Computed values

compound & space group & theory & formation energy [eV/atom] \\
\hline
Cu$_4$Hf$_2$YSi$_4$ & #71 & r2SCAN & -0.58 \\
La2Rh4InGa3 & P-4m2 & r2SCAN & -0.83 \\
Ta2Ga3Al & C2/m & r2SCAN & -0.18 \\
Pd$_2$CaSr & #123 & r2SCAN & -0.59 \\